Computed values

Within r2SCAN meta-GGA, Cu3Rh5 [Cmmm] is found to have an electronic DOS in a window of about ±0.2 eV centered on the Fermi energy of 1.247 states/eV per atom, a Hill shear modulus of 87.39 GPa, an aggregate Young's modulus Y (VRH) of 232.3 GPa, a Poisson's ratio (Voigt–Reuss–Hill average) of 0.329, a longitudinal sound velocity v_l (polycrystalline) of 5.534 km/s and a v_t (polycrystal) of 2.792 km/s.
Within v2-sregTM, RuSc6Se2 [P-62m] (at 12 GPa) is found to have an electronic DOS in a window of about ±0.2 eV centered on the Fermi energy of 0.887 states/eV per atom.
orthorhombic SnTi3 (-1.5% biaxial strain in the (001) plane) was studied in r2SCAN meta-GGA, where its electronic DOS in a window of about ±0.2 eV centered on the Fermi energy equals 0.870 states/eV per atom, its strain energy E_s equals 6.488 meV per atom and its mean in-plane stress (negative in compression) equals -4.033 GPa.
Within r2SCAN meta-GGA, BaIrF6 [R-3m] (-3% uniaxial strain along [11-20]) is found to have an electronic DOS in a window of about ±0.2 eV centered on the Fermi energy of 0.691 states/eV per atom, a spin polarization near E_F of -99.97 %, a largest atomic spin magnetic moment of 0.722 μB and a uniaxial stress σ (positive in tension) of -1.738 GPa.
Within WC, Cr4Hf2MoTa [Pmmm] (on the lattice of TaNb2Cr4Mo) is found to have an electronic DOS in a window of about ±0.2 eV centered on the Fermi energy of 1.127 states/eV per atom.
Within BLYP, Hf2Mo [C2/m] (on the lattice of Ti2Mo) is found to have an electronic DOS in a window of about ±0.2 eV centered on the Fermi energy of 0.842 states/eV per atom.
Within DFT (PBEsol), Ca2InO6W [Fm-3m] (remark: doubtful: the average over energy may be far from the value at the Fermi level itself, and can even change the other way) is found to have an electronic DOS in a window of about ±0.2 eV centered on the Fermi energy of 0.705 states/eV per atom.
Within HSE06 hybrid DFT, AlMn [Pm-3m] is found to have an electronic DOS in a window of about ±0.2 eV centered on the Fermi energy of 0.281 states/eV per atom, a spin polarization near E_F of -42.06 % and a largest atomic spin magnetic moment of 3.632 μB. In experiments on AlMn (τ, P4/mmm), the ordered moment is 1.94 μB (for Mn).